Q: What does PBE give for a neutral Ni-on-Sn antisite in Ni3Sn (P63/mmc) (24-atom cell)?
A: The mean outward shift of the defect site's first shell of neighbours is -0.071 Å and the largest shift of a host atom is 0.083 Å.

Q: What does r2SCAN+D3(BJ) give for neutral Bi(S) in demicheleite-(I) (BiSI) (24-atom simulation cell)?
A: The mean outward shift of the defect site's first shell of neighbours is 0.107 Å and the largest shift of a host atom is 0.285 Å.

Task: estimate the r2SCAN result for neutral V(W) (next to 3 Ge and 7 Si) in orthorhombic ordered WGe0.25Si1.75 (No. 38) (36-atom simulation cell).
Answer: mean outward shift of the defect site's first shell of neighbours -0.037 Å and largest shift of a host atom 0.167 Å

Task: estimate the PBE result for a neutral Pd-on-P antisite in Pd5InP (P4/mmm) (28-atom cell).
Answer: mean outward shift of the defect site's first shell of neighbours 0.135 Å and largest shift of a host atom 0.135 Å

Task: estimate the PBE result for neutral V(Se) (next to 3 Cd and 1 Zn) in trigonal CdZn2Se3 (No. 156) (24-atom simulation cell).
Answer: mean outward shift of the defect site's first shell of neighbours -0.275 Å and largest shift of a host atom 0.540 Å

Q: What does r2SCAN give for neutral V(Al) (site 3 of 3) in orthorhombic TiWAl6 (No. 65) (32-atom simulation cell)?
A: The mean outward shift of the defect site's first shell of neighbours is -0.019 Å and the largest shift of a host atom is 0.083 Å.

Task: estimate the PBEsol result for neutral V(S) in rhombohedral CdMnSSe (No. 160) (32-atom simulation cell).
Answer: mean outward shift of the defect site's first shell of neighbours -0.151 Å and largest shift of a host atom 0.454 Å

Q: What does PBE give for neutral V(Te) (site 5 of 6) in orthorhombic BiInSb2Te6 (No. 44) (30-atom simulation cell)?
A: The mean outward shift of the defect site's first shell of neighbours is -0.222 Å and the largest shift of a host atom is 0.683 Å.

Task: estimate the r2SCAN result for neutral V(O) (site 3 of 3) in tetragonal Ba2YCu3O8 (No. 123) (28-atom simulation cell).
Answer: mean outward shift of the defect site's first shell of neighbours 0.059 Å and largest shift of a host atom 0.157 Å

Q: What does LDA give for neutral V(S) in rhombohedral ordered GeS0.5Se0.5 (No. 160) (28-atom simulation cell)?
A: The mean outward shift of the defect site's first shell of neighbours is -0.105 Å and the largest shift of a host atom is 0.143 Å.

Task: estimate the PBEsol result for neutral C(N) in hexagonal Nb3CN2 (No. 187) (24-atom simulation cell).
Answer: mean outward shift of the defect site's first shell of neighbours -0.003 Å and largest shift of a host atom 0.012 Å

Q: What does r2SCAN give for a neutral As vacancy (site 1 of 3) in Ga5As3Sb2 (Cm) (30-atom cell)?
A: The mean outward shift of the defect site's first shell of neighbours is -0.202 Å and the largest shift of a host atom is 0.797 Å.